a-In–Ga–Zn–O with cation ratio In:Ga:Zn = 3:1:2, O atom (bonded to 2 In and 1 Zn; 3.47 Å from the defect) at an O vacancy holding one H (charge +1; as H on metal; the missing O was bonded to 1 In and 3 Zn; nearest metals Zn at 2.0 Å, In at 2.1 Å, Zn at 2.4 Å, Zn at 2.5 Å and Zn at 3.4 Å) by LAK on r²SCAN geometries (remark: such values missed their lab check; a learned potential made the glass) → ¹⁷O C_Q 5.26 MHz